Relaxed structures from a DFT study of these cases:
- an O vacancy with added F near the interface of Si4O5N2 on Si(001)
- an O vacancy near the interface of Si4O5N2 on Si(001)

They can include metastable forms and reference structures, such as a clean host or a free molecule. Learned potentials proposed many of the starting structures, and made any amorphous part.

A periodic cell (FH6N22O53Si154, net moment 1 μB), relaxed in r2SCAN:
236
Lattice="11.5491 0 0 0 11.5491 0 -0.5436 -0.5228 28.8671" pbc="T T T"
O 10.898 7.344 0.157
O 0.386 11.346 0.33
O 3.294 11.311 0.335
Si 9.288 3.845 0.546
O 5.131 6.027 0.583
Si 4.566 7.544 0.636
Si 4.939 11.256 0.625
Si 10.294 11.363 0.575
Si 5.18 3.286 0.827
Si 2.223 3.597 0.754
Si 9.457 7.46 1.006
Si 2.275 7.59 1.032
Si 1.842 11.353 1.139
Si 9.57 1.785 1.8
O 5.591 8.082 1.785
Si 5.474 5.242 2.026
Si 9.558 9.555 2.026
Si 5.488 1.457 2.13
Si 1.823 5.55 2.087
Si 9.394 5.512 2.212
Si 1.858 1.82 2.266
Si 5.548 9.66 2.273
Si 1.82 9.421 2.394
Si 7.593 1.71 3.251
Si 11.357 1.844 3.412
Si 11.405 5.548 3.438
Si 7.402 5.593 3.401
Si 7.611 9.638 3.412
Si 3.684 5.565 3.534
Si 11.353 9.428 3.547
Si 3.718 1.702 3.648
Si 3.707 9.547 3.734
Si 7.506 3.635 4.718
Si 7.505 7.588 4.706
Si 7.59 -0.072 4.819
Si 11.365 7.474 4.832
Si 11.37 11.434 4.788
Si 3.716 3.67 4.916
Si 11.381 3.684 4.857
Si 3.72 7.508 4.89
Si 3.662 11.421 5.057
Si 9.412 7.51 6.14
Si 5.662 3.647 6.206
Si 1.754 3.658 6.223
Si 9.418 3.679 6.156
Si 1.75 7.508 6.189
Si 5.66 7.536 6.193
Si 1.68 11.412 6.247
Si 5.674 11.405 6.226
Si 9.484 11.424 6.193
Si 5.664 5.594 7.539
Si 9.425 5.603 7.535
Si 1.719 9.451 7.528
Si 9.452 9.457 7.508
Si 5.64 1.747 7.588
Si 1.735 1.759 7.6
Si 9.462 1.773 7.566
Si 1.755 5.596 7.564
Si 5.638 9.46 7.552
Si 3.69 1.729 8.905
Si 7.547 1.735 8.94
Si 11.377 1.754 8.946
Si 3.711 5.589 8.885
Si 7.541 5.597 8.941
Si 11.366 5.599 8.91
Si 3.661 9.467 8.856
Si 7.552 9.463 8.911
Si 11.369 9.456 8.894
Si 3.692 3.648 10.244
Si 3.677 7.545 10.209
Si 7.534 -0.185 10.312
Si -0.162 3.668 10.282
Si 7.531 3.654 10.273
Si 7.54 7.546 10.267
Si -0.158 7.55 10.254
Si -0.161 11.36 10.296
Si 3.67 11.356 10.261
Si 5.568 -0.186 11.643
Si 1.783 3.626 11.623
Si 9.451 3.613 11.605
Si 5.598 3.659 11.613
Si 1.781 7.503 11.611
Si 5.579 7.613 11.578
Si 9.475 7.554 11.604
Si 1.78 -0.201 11.666
Si 9.47 -0.189 11.664
Si 9.501 5.574 12.84
Si 5.548 5.663 12.838
Si 1.753 1.724 13.045
Si 5.554 1.735 12.995
Si 9.459 1.726 13.036
Si 1.774 5.551 12.951
Si 1.855 9.403 13.014
Si 9.46 9.443 13.029
Si 5.59 9.476 13.061
Si 7.528 5.722 14.031
Si -0.19 5.383 14.247
Si 7.479 1.704 14.333
Si 3.709 5.651 14.303
Si -0.099 9.308 14.285
Si -0.174 1.655 14.428
Si 3.674 1.793 14.431
Si 7.527 9.539 14.422
Si 3.719 9.444 14.526
Si 7.358 3.817 15.298
Si -0.102 7.317 15.512
Si 7.535 7.503 15.566
Si 3.636 3.789 15.743
Si -0.129 11.162 15.675
Si 3.704 -0.104 15.834
Si -0.232 3.565 15.842
Si 7.522 -0.111 15.904
Si 3.745 7.453 15.867
Si 9.11 3.845 16.754
Si 5.65 4.409 16.811
Si 9.5 7.071 16.754
Si 5.79 6.767 16.938
Si 1.699 6.877 16.94
Si 1.693 0.169 17.035
H 1.611 1.663 16.958
Si 9.577 -0.292 17.104
Si 1.735 4.363 17.067
Si 5.573 -0.051 17.307
N 9.313 5.423 17.407
F 10.116 1.044 17.828
O 8.348 2.776 17.8
O 1.383 7.859 18.23
O 5.362 10.101 18.202
N 5.718 1.322 18.44
O 6.07 3.927 18.363
N 9.763 7.644 18.392
O 9.402 10.247 18.36
O 2.062 3.712 18.549
O 6.293 6.962 18.492
Si 6.961 2.588 18.627
Si 9.706 6.018 18.944
Si 1.859 0.002 19.392
Si 9.351 8.969 19.362
O 11.139 5.464 19.468
N 3.585 -0.069 19.604
O 3.413 8.693 19.576
Si 4.431 9.96 19.553
Si 1.801 8.412 19.691
Si 4.6 1.332 19.804
Si 7.134 7.066 19.877
N 7.782 8.676 19.992
N 1.158 1.549 20.063
O 7.5 2.307 20.124
Si 2.028 3.101 20.053
N 8.487 5.933 20.121
N 1.197 10.033 20.051
Si 10.977 1.627 20.304
N 3.588 2.579 20.585
O 10.601 0.092 20.686
O 1.332 7.153 20.69
O 10.333 9.126 20.693
O 7.611 -0.303 20.831
Si 0.45 5.735 20.826
O 5.419 9.741 20.812
H 6.136 6.842 20.923
O 1.39 4.363 20.963
Si 7.024 9.757 21.067
Si -0.145 10.298 21.096
Si 7.114 1.187 21.255
N 5.432 1.165 21.353
O 10.472 2.52 21.578
Si 8.995 5.661 21.737
N 10.736 5.877 22.034
H 2.981 0.55 22.083
Si 3.953 1.645 22.085
O 8.553 4.191 22.255
O 8.003 1.652 22.52
O 8.088 6.731 22.549
Si 9.204 2.747 22.564
O 7.307 9.286 22.603
O 0.443 10.494 22.61
Si 7.207 7.837 23.318
O 5.618 7.448 23.36
O 3.979 2.087 23.656
Si 10.939 6.196 23.72
H 1.168 4.694 23.78
O 9.786 2.669 24.047
O 10.785 7.785 24.055
Si 0.914 10.983 24.113
O 2.408 0.057 24.347
H 7.048 4.416 24.345
N 0.835 5.485 24.316
O 3.199 8.133 24.305
O -0.102 0.626 24.522
O 9.621 5.587 24.464
Si 4.673 7.542 24.673
Si 3.539 1.092 24.913
N 7.801 7.779 24.925
N 0.836 9.559 25.071
Si 10.439 1.714 25.153
N 7.082 4.988 25.177
Si 8.356 6.123 25.326
Si 10.877 8.8 25.325
O 4.843 0.274 25.427
O 4.57 6.061 25.371
O 9.749 9.948 25.445
Si 2.157 8.568 25.496
N 5.336 8.651 25.81
O 9.268 0.941 25.954
Si 1.325 5.598 25.97
Si 7.014 8.857 26.036
N 7.241 10.582 26.032
O 3.001 2.011 26.132
O -0.336 2.737 26.112
Si 5.703 5.181 26.171
O 1.767 7.141 26.175
O 2.45 4.527 26.436
Si 8.872 10.98 26.356
Si 5.888 -0.06 26.647
O 2.918 9.438 26.615
O 10.866 7.956 26.701
N 5.069 3.71 26.802
N 8.845 6.205 26.948
Si 3.377 3.332 27.032
N -0.012 5.304 27.025
Si 4.401 9.131 27.156
O 6.445 1.324 27.283
Si -0.377 3.671 27.419
O 6.266 6.063 27.425
Si 10.437 6.561 27.421
O 7.398 8.408 27.557
Si 6.045 2.773 27.925
N 5.066 10.554 27.876
O 9.147 10.797 27.941
Si 7.598 6.829 27.956
O 9.803 3.63 28.234
O 4.299 7.904 28.19
O 0.646 2.924 28.397
O 7.386 3.457 28.511
H 1.207 7.282 28.541
N 3.168 3.003 28.744

A periodic cell (FH6N22O53Si154, net moment 1 μB), relaxed in r2SCAN:
236
Lattice="11.5491 0 0 0 11.5491 0 -0.5436 -0.5228 28.8671" pbc="T T T"
O 10.906 7.283 0.164
O 0.394 11.344 0.318
O 3.304 11.317 0.335
Si 10.301 11.386 0.542
Si 9.296 3.831 0.557
O 5.15 6.017 0.594
Si 4.947 11.249 0.632
Si 2.215 3.568 0.706
Si 4.574 7.529 0.655
Si 5.194 3.276 0.829
Si 9.464 7.438 1.007
Si 2.276 7.58 1.02
Si 1.848 11.347 1.132
Si 9.566 1.779 1.81
O 5.563 8.065 1.835
Si 5.477 5.229 2.037
Si 9.558 9.557 1.987
Si 5.49 1.451 2.137
Si 1.808 5.53 2.051
Si 9.388 5.5 2.222
Si 1.85 1.817 2.252
Si 5.541 9.655 2.286
Si 1.822 9.414 2.383
Si 7.591 1.709 3.26
Si 11.356 1.847 3.412
Si 11.406 5.547 3.431
Si 7.399 5.59 3.411
Si 7.618 9.638 3.397
Si 3.666 5.556 3.518
Si 11.348 9.436 3.526
Si 3.709 1.708 3.641
Si 3.696 9.554 3.739
Si 7.502 3.635 4.728
Si 7.504 7.593 4.702
Si 7.588 -0.077 4.817
Si 11.361 7.481 4.819
Si 11.367 11.435 4.782
Si 3.707 3.674 4.915
Si 11.38 3.689 4.857
Si 3.709 7.505 4.879
Si 3.65 11.431 5.055
Si 9.41 7.517 6.135
Si 1.75 3.667 6.228
Si 5.653 3.655 6.208
Si 9.417 3.686 6.158
Si 1.742 7.517 6.184
Si 5.65 7.541 6.184
Si 1.672 11.421 6.249
Si 5.666 11.411 6.221
Si 9.482 11.429 6.19
Si 5.656 5.606 7.54
Si 9.421 5.613 7.534
Si 1.713 9.46 7.528
Si 5.627 9.467 7.548
Si 9.448 9.464 7.504
Si 1.728 1.767 7.604
Si 5.633 1.753 7.587
Si 9.459 1.78 7.565
Si 1.749 5.609 7.566
Si 3.684 1.74 8.907
Si 7.541 1.746 8.936
Si 11.37 1.766 8.949
Si 3.704 5.608 8.892
Si 7.536 5.612 8.939
Si 11.359 5.614 8.913
Si 3.654 9.479 8.859
Si 7.545 9.474 8.904
Si 11.362 9.469 8.895
Si 3.686 3.662 10.246
Si 3.669 7.566 10.222
Si -0.169 -0.176 10.298
Si 3.663 -0.18 10.265
Si 7.528 -0.174 10.309
Si -0.17 3.682 10.284
Si 7.525 3.667 10.268
Si -0.167 7.567 10.257
Si 7.534 7.563 10.266
Si 5.565 -0.171 11.644
Si 1.775 3.644 11.623
Si 9.442 3.63 11.605
Si 5.596 3.673 11.613
Si 1.766 7.529 11.622
Si 5.58 7.637 11.585
Si 9.466 7.577 11.608
Si 1.77 -0.183 11.669
Si 9.461 -0.171 11.665
Si 9.489 5.593 12.837
Si 5.545 5.681 12.834
Si 1.744 1.743 13.046
Si 5.556 1.75 12.998
Si 9.447 1.745 13.037
Si 1.762 5.571 12.952
Si 1.835 9.43 13.03
Si 9.451 9.467 13.039
Si 5.595 9.501 13.074
Si 7.522 5.745 14.034
Si -0.204 5.408 14.245
Si 7.476 1.721 14.35
Si 3.704 5.672 14.293
Si -0.121 9.352 14.314
Si -0.186 1.684 14.429
Si 3.67 1.808 14.424
Si 7.533 9.578 14.449
Si 3.712 9.462 14.522
Si 7.344 3.84 15.299
Si -0.115 7.341 15.511
Si 7.527 7.528 15.567
Si 3.626 3.808 15.726
Si -0.158 11.217 15.707
Si 3.708 -0.09 15.825
Si -0.255 3.589 15.842
Si 3.741 7.472 15.861
Si 7.55 -0.073 15.955
Si 9.084 3.863 16.767
Si 5.63 4.436 16.803
Si 9.489 7.093 16.757
Si 5.785 6.793 16.941
Si 1.694 6.885 16.921
Si 1.697 0.191 17.018
H 1.637 1.687 16.97
Si 1.724 4.377 17.043
Si 9.607 -0.195 17.219
Si 5.568 -0.034 17.307
N 9.297 5.445 17.41
O 8.318 2.797 17.817
F 10.139 1.101 18.004
O 1.383 7.854 18.222
O 5.354 10.116 18.2
N 5.687 1.338 18.439
O 6.034 3.951 18.355
N 9.755 7.668 18.394
O 9.45 10.289 18.433
O 2.063 3.725 18.524
O 6.293 6.991 18.495
Si 6.92 2.613 18.633
Si 9.698 6.039 18.943
Si 1.824 -0.005 19.36
Si 9.365 8.982 19.39
O 11.135 5.486 19.455
Si 4.422 9.967 19.549
N 3.553 -0.073 19.595
O 3.418 8.688 19.566
Si 1.808 8.404 19.677
Si 4.565 1.328 19.8
Si 7.133 7.095 19.881
N 1.121 1.561 20.001
Si 2.014 3.108 20.018
N 7.788 8.703 20.007
N 1.185 10.018 20.038
O 7.41 2.351 20.145
N 8.484 5.957 20.122
N 3.566 2.587 20.575
O 1.337 7.15 20.684
O 10.346 9.089 20.73
O 7.596 -0.272 20.845
Si 0.443 5.738 20.815
O 5.414 9.75 20.806
O 1.367 4.353 20.945
H 6.136 6.867 20.927
O 10.7 0.059 21.003
Si 7.016 9.782 21.077
Si -0.125 1.503 21.196
O 10.186 2.578 21.182
Si -0.087 10.193 21.184
Si 7.056 1.207 21.262
N 5.377 1.134 21.355
Si 8.994 5.691 21.736
N 10.739 5.875 22.032
H 2.899 0.578 22.075
Si 3.906 1.642 22.079
O 8.514 4.242 22.283
Si 9.145 2.771 22.433
O 7.918 1.709 22.533
O 8.111 6.779 22.544
O 7.292 9.312 22.617
O 0.589 10.292 22.673
Si 7.214 7.857 23.327
O 5.63 7.449 23.373
O 3.967 2.061 23.657
Si 10.952 6.179 23.722
O 9.975 2.575 23.793
H 1.179 4.673 23.773
O 10.812 7.765 24.075
Si 0.982 10.899 24.155
H 7.039 4.433 24.311
N 0.848 5.463 24.312
O 3.21 8.114 24.343
O 2.471 -0.019 24.375
O -0.043 0.545 24.529
O 9.63 5.569 24.459
Si 4.689 7.528 24.69
Si 3.568 1.059 24.92
N 7.82 7.771 24.93
Si 10.464 1.672 25.028
N 7.091 4.973 25.164
N 0.861 9.517 25.158
Si 8.366 6.107 25.321
O 4.887 0.267 25.43
O 4.582 6.041 25.373
Si 10.895 8.767 25.358
O 9.768 9.918 25.453
Si 2.179 8.521 25.552
O 9.228 0.928 25.757
N 5.36 8.63 25.829
O -0.422 2.725 26.041
Si 1.334 5.556 25.969
Si 7.039 8.841 26.049
N 7.257 10.562 26.036
O 3.021 1.97 26.141
Si 5.717 5.159 26.167
O 1.787 7.088 26.209
Si 8.886 10.995 26.301
O 2.463 4.483 26.414
Si 5.914 -0.073 26.658
O 10.869 7.913 26.726
O 2.943 9.387 26.67
N 5.086 3.686 26.798
N 8.852 6.165 26.946
Si 3.394 3.3 27.026
N -0.008 5.255 27.014
Si 4.439 9.108 27.182
O 6.475 1.309 27.297
Si -0.38 3.615 27.38
O 6.278 6.042 27.42
Si 10.444 6.509 27.426
O 7.432 8.387 27.566
Si 6.066 2.761 27.928
N 5.09 10.544 27.889
O 9.189 10.919 27.892
Si 7.611 6.8 27.955
O 4.364 7.89 28.226
O 0.698 2.856 28.294
O 9.85 3.583 28.274
O 7.411 3.454 28.495
H 1.206 7.289 28.532
N 3.186 2.99 28.741

A periodic cell (FH6N22O53Si154, charge -1), relaxed in r2SCAN:
236
Lattice="11.5491 0 0 0 11.5491 0 -0.5436 -0.5228 28.8671" pbc="T T T"
O 10.906 7.358 0.165
O 0.376 11.346 0.303
O 3.285 11.309 0.31
Si 10.28 11.394 0.512
Si 9.292 3.857 0.605
O 5.136 6.024 0.585
Si 4.56 7.537 0.627
Si 4.931 11.243 0.597
Si 2.236 3.57 0.681
Si 5.236 3.294 0.825
Si 9.455 7.459 0.997
Si 2.267 7.587 1.019
Si 1.831 11.348 1.113
Si 9.56 1.782 1.808
O 5.58 8.087 1.776
Si 5.47 5.25 2.036
Si 1.794 5.529 2.037
Si 9.535 9.575 1.982
Si 5.488 1.449 2.114
Si 1.842 1.821 2.23
Si 9.342 5.536 2.246
Si 5.529 9.665 2.263
Si 1.806 9.421 2.377
Si 7.581 1.712 3.256
Si 11.352 1.849 3.406
Si 7.369 5.623 3.438
Si 11.386 5.553 3.423
Si 7.598 9.654 3.397
Si 3.649 5.56 3.51
Si 11.329 9.445 3.519
Si 3.705 1.71 3.62
Si 3.688 9.554 3.724
Si 7.49 3.644 4.725
Si 7.484 7.619 4.721
Si 7.578 -0.065 4.823
Si 11.347 7.489 4.814
Si 11.36 11.44 4.783
Si 3.699 3.673 4.905
Si 11.369 3.693 4.851
Si 3.698 7.51 4.875
Si 3.647 11.434 5.043
Si 9.4 7.527 6.141
Si 1.741 3.669 6.221
Si 5.642 3.658 6.207
Si 9.407 3.69 6.159
Si 1.73 7.524 6.181
Si 5.632 7.554 6.196
Si 1.67 11.424 6.245
Si 5.656 11.418 6.225
Si 9.474 11.435 6.196
Si 5.648 5.609 7.542
Si 9.412 5.618 7.539
Si 1.708 9.465 7.53
Si 9.442 9.471 7.516
Si 1.721 1.77 7.603
Si 5.624 1.76 7.595
Si 9.45 1.786 7.573
Si 1.739 5.612 7.56
Si 5.616 9.477 7.561
Si 3.674 1.744 8.914
Si 3.693 5.608 8.888
Si 7.526 5.615 8.949
Si 11.354 5.617 8.915
Si 3.645 9.484 8.87
Si 7.536 9.479 8.919
Si 11.36 9.473 8.903
Si 7.533 1.752 8.951
Si 11.366 1.77 8.955
Si 3.675 3.668 10.25
Si 3.664 7.56 10.222
Si -0.17 -0.173 10.309
Si 3.657 -0.175 10.277
Si 7.521 -0.168 10.327
Si -0.173 3.687 10.292
Si 7.518 3.674 10.288
Si -0.167 7.568 10.265
Si 7.527 7.565 10.283
Si 1.771 3.647 11.638
Si 9.443 3.635 11.621
Si 5.577 3.683 11.625
Si 1.77 7.52 11.629
Si 5.564 7.632 11.598
Si 9.468 7.574 11.619
Si 1.77 -0.182 11.685
Si 5.555 -0.162 11.665
Si 9.461 -0.169 11.68
Si 9.502 5.596 12.862
Si 5.531 5.682 12.861
Si 5.538 1.766 13.016
Si 1.762 5.57 12.975
Si 1.844 9.42 13.035
Si 1.743 1.745 13.063
Si 9.452 1.747 13.054
Si 5.571 9.497 13.086
Si 9.453 9.464 13.051
Si 7.521 5.735 14.041
Si 7.467 1.746 14.345
Si -0.192 5.393 14.284
Si 3.693 5.68 14.334
Si -0.104 9.327 14.315
Si 7.512 9.561 14.439
Si -0.177 1.674 14.453
Si 3.656 1.822 14.461
Si 3.698 9.473 14.564
Si 7.413 3.85 15.337
Si -0.111 7.334 15.546
Si 7.521 7.514 15.571
Si -0.131 11.183 15.705
Si 3.631 3.823 15.776
Si 3.657 -0.069 15.877
Si 7.49 -0.075 15.902
Si -0.214 3.573 15.889
Si 3.721 7.48 15.911
Si 9.162 3.817 16.834
Si 5.668 4.42 16.819
Si 9.478 7.071 16.771
H 1.572 1.722 16.952
Si 5.784 6.776 16.951
Si 1.672 6.928 17.017
Si 9.542 -0.261 17.09
Si 1.656 0.234 17.115
Si 1.736 4.395 17.131
Si 5.542 -0.014 17.328
N 9.357 5.422 17.431
O 8.273 2.704 17.714
F 10.098 1.048 17.81
O 5.342 10.15 18.238
O 1.356 7.942 18.287
O 9.304 10.256 18.31
N 5.683 1.358 18.445
O 6.086 3.952 18.373
N 9.73 7.673 18.388
O 6.312 6.94 18.497
Si 6.949 2.587 18.629
O 2.109 3.737 18.588
Si 9.774 6.036 18.956
Si 9.311 9.007 19.345
O 10.492 3.046 19.449
O -0.274 5.703 19.443
Si 1.826 0.124 19.505
N 3.569 -0.002 19.648
O 3.383 8.777 19.599
Si 4.41 10.028 19.593
Si 4.601 1.387 19.835
Si 1.775 8.518 19.75
Si 7.173 7.04 19.874
N 7.759 8.667 19.986
O 7.495 2.289 20.111
Si 2.023 3.153 20.109
N 8.544 5.939 20.12
N 1.173 10.136 20.127
N 1.147 1.636 20.211
Si 10.91 1.908 20.438
O 10.566 0.262 20.534
N 3.612 2.639 20.625
O 10.275 9.27 20.67
O 7.593 -0.333 20.849
Si 0.514 5.833 20.845
O 1.378 7.269 20.78
O 5.398 9.754 20.846
H 6.184 6.79 20.924
O 1.456 4.47 20.999
Si 7.007 9.731 21.077
Si -0.237 10.481 21.068
Si 7.151 1.182 21.267
N 5.459 1.2 21.378
Si 9.068 5.579 21.708
N 10.787 5.903 22.036
H 3.011 0.593 22.108
Si 3.981 1.688 22.104
O 8.801 4.056 22.13
Si 9.48 2.564 22.279
O 8.121 1.613 22.478
O 8.098 6.572 22.581
O 7.323 9.189 22.588
O 0.28 10.697 22.635
O 5.639 7.364 23.345
Si 7.234 7.733 23.29
O 4 2.109 23.688
H 1.316 4.785 23.726
Si 10.963 6.149 23.724
O 10.143 2.523 23.766
O 10.762 7.729 24.088
Si 0.914 11.001 24.131
O 2.44 0.031 24.312
N 0.864 5.458 24.33
O 3.228 8.07 24.278
H 7.139 4.291 24.399
O 9.666 5.503 24.477
Si 4.699 7.482 24.654
O 0.023 0.595 24.84
Si 3.549 1.075 24.902
N 7.817 7.714 24.908
N 0.862 9.508 24.992
Si 10.432 1.704 25.096
N 7.131 4.924 25.188
Si 8.401 6.068 25.314
Si 10.897 8.781 25.312
O 4.851 0.248 25.415
O 4.605 6.006 25.365
O 9.767 9.929 25.423
Si 2.182 8.536 25.451
O 9.146 0.932 25.713
N 5.353 8.597 25.793
Si 1.362 5.584 25.974
Si 7.033 8.81 26.004
N 7.236 10.535 26.002
O 3.014 1.98 26.139
O 10.891 2.815 26.156
Si 5.744 5.134 26.16
O 1.805 7.128 26.178
Si 8.86 10.994 26.263
O 2.494 4.515 26.437
Si 5.893 -0.1 26.626
O 2.939 9.424 26.563
O 10.899 7.978 26.721
N 5.108 3.667 26.796
N 8.889 6.183 26.942
Si 3.409 3.304 27.022
N 0.028 5.318 27.041
Si 4.41 9.096 27.125
O 6.449 1.272 27.288
O 6.298 6.027 27.417
Si 10.471 6.575 27.426
Si -0.386 3.7 27.451
O 7.427 8.382 27.532
Si 6.105 2.742 27.908
Si 7.627 6.804 27.933
N 5.07 10.516 27.858
O 9.174 10.928 27.86
O 0.759 2.883 28.232
O 4.289 7.88 28.171
O 7.508 3.39 28.398
O 9.977 3.76 28.521
H 1.216 7.305 28.526
N 3.223 2.989 28.743

A periodic cell (FH6N22O53Si154, charge -1), relaxed in r2SCAN:
236
Lattice="11.5491 0 0 0 11.5491 0 -0.5436 -0.5228 28.8671" pbc="T T T"
O 10.908 7.312 0.165
O 0.391 11.342 0.307
O 3.3 11.315 0.328
Si 10.296 11.399 0.518
Si 9.295 3.845 0.58
O 5.144 6.021 0.591
Si 4.943 11.251 0.629
Si 2.218 3.566 0.684
Si 4.567 7.533 0.651
Si 5.209 3.285 0.831
Si 9.464 7.448 1.008
Si 2.27 7.583 1.018
Si 1.843 11.346 1.125
Si 9.557 1.78 1.806
O 5.561 8.07 1.826
Si 5.472 5.237 2.038
Si 1.796 5.526 2.036
Si 9.546 9.57 1.977
Si 5.486 1.453 2.132
Si 1.84 1.82 2.237
Si 9.369 5.516 2.232
Si 5.533 9.657 2.286
Si 1.813 9.416 2.381
Si 7.583 1.707 3.26
Si 11.348 1.843 3.405
Si 11.396 5.546 3.425
Si 7.385 5.601 3.42
Si 7.609 9.642 3.398
Si 3.651 5.552 3.51
Si 11.335 9.439 3.52
Si 3.698 1.708 3.631
Si 3.686 9.551 3.737
Si 7.492 3.636 4.723
Si 7.491 7.598 4.709
Si 7.577 -0.076 4.822
Si 11.366 3.685 4.848
Si 11.347 7.48 4.812
Si 11.357 11.434 4.781
Si 3.694 3.67 4.909
Si 3.695 7.5 4.875
Si 3.639 11.431 5.05
Si 9.4 7.512 6.137
Si 1.732 3.658 6.215
Si 5.642 3.653 6.201
Si 9.405 3.68 6.154
Si 1.727 7.508 6.18
Si 5.635 7.537 6.185
Si 1.662 11.415 6.247
Si 5.651 11.411 6.224
Si 9.472 11.426 6.193
Si 5.643 5.598 7.541
Si 9.408 5.604 7.535
Si 1.698 9.449 7.521
Si 5.61 9.461 7.547
Si 9.437 9.458 7.507
Si 1.711 1.765 7.599
Si 5.62 1.758 7.587
Si 9.446 1.777 7.567
Si 1.728 5.593 7.558
Si 7.528 1.742 8.939
Si 3.667 1.752 8.901
Si 3.681 5.584 8.882
Si 7.523 5.6 8.943
Si 11.344 5.598 8.915
Si 3.636 9.463 8.853
Si 7.529 9.464 8.904
Si 11.352 9.457 8.895
Si 11.357 1.758 8.951
Si 3.648 -0.178 10.231
Si 3.637 7.535 10.204
Si -0.181 -0.187 10.297
Si 7.514 -0.182 10.306
Si -0.185 3.668 10.294
Si 3.665 3.659 10.27
Si 7.51 3.658 10.282
Si -0.183 7.552 10.256
Si 7.519 7.551 10.268
Si 1.775 -0.173 11.645
Si 5.534 -0.186 11.616
Si 9.43 3.613 11.62
Si 5.582 3.653 11.636
Si 1.747 7.512 11.624
Si 5.542 7.584 11.558
Si 9.455 7.567 11.613
Si 9.447 -0.191 11.666
Si 1.749 3.649 11.655
Si 9.48 5.582 12.843
Si 5.546 5.661 12.865
Si 5.539 1.709 13.003
Si 9.432 1.718 13.045
Si 1.72 5.579 12.999
Si 1.836 9.443 12.989
Si 5.528 9.458 12.999
Si 9.433 9.452 13.049
Si 1.728 1.728 13.057
Si 7.534 5.687 14.065
Si -0.257 5.444 14.309
Si 3.689 5.652 14.309
Si -0.086 9.416 14.289
Si 7.457 1.632 14.352
Si -0.202 1.701 14.442
Si 3.654 1.795 14.441
Si 7.424 9.459 14.362
Si 3.691 9.432 14.508
Si 7.365 3.754 15.281
Si -0.118 7.422 15.514
Si 7.587 7.466 15.585
Si 3.66 -0.123 15.825
Si 3.631 3.798 15.758
Si -0.23 11.26 15.754
Si 7.473 -0.247 15.882
Si -0.287 3.6 15.855
Si 3.761 7.448 15.874
Si 9.555 8.066 16.724
Si 9.058 3.747 16.814
Si 5.681 4.392 16.794
Si 1.688 6.909 16.928
Si 1.656 0.173 17.049
H 1.637 1.671 17.008
Si 1.701 4.375 17.05
Si 5.827 6.76 16.952
Si 9.44 10.454 16.951
Si 5.528 -0.116 17.298
N 9.162 5.226 17.503
O 8.274 2.458 17.637
O 1.389 7.89 18.23
O 5.309 10.057 18.223
O 6.108 3.851 18.319
N 5.664 1.258 18.431
N 9.732 7.747 18.429
O 2.01 3.704 18.534
O 6.267 7.008 18.518
Si 6.947 2.473 18.558
O 9.477 10.408 18.627
F 10.378 1.53 18.796
Si 9.656 6.053 18.806
Si 1.838 -0.012 19.397
O 11.124 5.58 19.411
Si 9.357 9.02 19.506
N 3.552 -0.081 19.638
O 3.394 8.688 19.635
Si 4.406 9.953 19.588
Si 1.783 8.415 19.703
Si 4.564 1.324 19.795
Si 7.137 7.101 19.889
Si 1.984 3.103 20.038
N 1.129 1.539 20.07
O 7.474 2.279 20.077
N 8.511 6.033 20.109
N 7.761 8.72 20.058
N 1.161 10.033 20.075
Si 10.977 1.476 20.256
N 3.548 2.583 20.572
O 1.333 7.164 20.702
Si 0.417 5.761 20.774
O 7.591 -0.286 20.912
O 1.34 4.369 20.934
H 6.143 6.859 20.94
O 10.331 9.106 20.855
O 5.389 9.769 20.857
O 10.629 0.086 20.973
O 10.261 2.627 21.127
Si 6.99 9.781 21.127
Si -0.111 10.254 21.211
N 5.401 1.188 21.349
Si 7.084 1.217 21.251
Si 9.013 5.718 21.693
N 10.748 5.891 22.024
H 2.934 0.583 22.099
Si 3.923 1.664 22.076
O 8.573 4.25 22.242
Si 9.221 2.786 22.375
O 7.984 1.737 22.491
O 8.121 6.755 22.574
O 7.271 9.306 22.665
O 0.551 10.409 22.695
Si 7.219 7.836 23.336
O 5.636 7.419 23.384
O 3.98 2.087 23.659
O 10.067 2.571 23.723
H 1.319 4.818 23.707
Si 10.959 6.182 23.707
O 10.81 7.771 24.067
Si 0.993 10.937 24.18
H 7.057 4.432 24.315
N 0.854 5.476 24.319
O 3.217 8.106 24.344
O 2.495 -0.01 24.384
O 9.659 5.567 24.481
O 0.014 0.599 24.612
Si 4.696 7.52 24.695
Si 3.585 1.079 24.917
N 7.825 7.764 24.942
Si 10.46 1.703 25.011
N 0.869 9.525 25.144
N 7.108 4.969 25.17
Si 8.384 6.105 25.323
Si 10.899 8.777 25.339
O 4.903 0.287 25.43
O 4.589 6.036 25.385
O 9.778 9.935 25.43
Si 2.185 8.529 25.546
O 9.2 0.938 25.682
N 5.365 8.628 25.829
Si 1.344 5.571 25.97
Si 7.045 8.839 26.049
N 7.26 10.56 26.034
O 3.029 1.985 26.138
O 11.026 2.776 26.059
Si 5.732 5.158 26.17
O 1.8 7.104 26.222
Si 8.887 11.013 26.266
O 2.477 4.501 26.419
Si 5.921 -0.072 26.659
O 10.867 7.935 26.717
O 2.951 9.405 26.657
N 5.099 3.686 26.8
Si 3.404 3.311 27.027
N 0.004 5.281 27.02
N 8.862 6.169 26.953
Si 4.441 9.111 27.177
O 6.483 1.304 27.307
Si -0.381 3.648 27.395
O 6.287 6.042 27.426
Si 10.451 6.532 27.427
O 7.434 8.391 27.57
Si 6.084 2.763 27.928
N 5.092 10.545 27.887
O 9.209 10.964 27.858
Si 7.618 6.804 27.957
O 0.734 2.86 28.242
O 4.353 7.892 28.218
O 9.907 3.644 28.372
O 7.449 3.447 28.46
H 1.208 7.3 28.529
N 3.202 2.994 28.741
